Simulation summary

At the PBE level, a 2D sheet of Ti2Zr2Te7Se shows a mixing enthalpy ΔH_mix with respect to ZrTiSe4 and ZrTiTe4 in the same 2D structure of -0.571 meV per atom. At the HSE03 level, a sheet of Zr2Ti2TeSe7 (remark: doubtful: it includes the strain energy of another functional's geometry) shows a mixing enthalpy ΔH_mix with respect to ZrTiSe4 and ZrTiTe4 in the same 2D structure of -3.366 meV per atom.